Simulation summary

With r²SCAN, we obtain for Gd2Ir5SnB2 (#127) a maximum local magnetic moment of 6.99 μ_B, a μ_0M_s of 1.08 T, a spin polarization ratio at the Fermi energy (absolute value) of 0.0 % and an energy of the lowest non-ferromagnetic order relative to the ferromagnetic state of 5 meV per magnetic atom.
With r²SCAN, we obtain for Ba2YHO3 (#129) a net magnetic moment μ of 0.0 μB per atom.
With GGA-PBE, we obtain for layered antiperovskite Li7O2Br3 a mass per unit volume of 3.10 g cm⁻³, an energy above the lowest-energy combination of other phases of 24 meV/atom and an E_coh of 3.49 eV atom⁻¹.
Calculations on Hg5SCl4 (#2) with r2SCAN+rVV10 yield a net magnetic moment μ of 0.0 μB per atom.
Calculations on BaZnNpN3 (#11) with r²SCAN yield a shear modulus of 47.2 GPa and a Young's modulus of 121 GPa.
Calculations on KNa3WO5 (#12) with GGA-PBE yield a formation enthalpy of -2.0 eV atom⁻¹.
With G0W0 with spin-orbit coupling, we obtain for Na2SBr6 (R-3) a calculated VBM–CBM gap of 3.3 eV.
Calculations on Ba2YBiO6 (R-3) with HSE yield a calculated VBM–CBM gap of 3.8 eV.
With r²SCAN, we obtain for the (100) NbTc surface (#221) a work function φ of 3.2 eV.
With r2SCAN+rVV10, we obtain for zincblende copper(I) bromide a mass per unit volume of 5.38 g cm⁻³, an energy above the lowest-energy combination of other phases of 52 meV/atom and an E_coh of 3.11 eV atom⁻¹. When it is measured, the density is 5.137 g/cm³ (γ, 289 K, pycnometry) and the cohesive energy is 2.9 eV per atom.
Calculations on Bi2Sn2Se2S3 (#62) with r2SCAN+rVV10 yield a net magnetic moment μ of 0.0 μB per atom.
With HSE, we obtain for K3Cu3MnF12 (C2/c) a V/N of 14 Å³ per atom.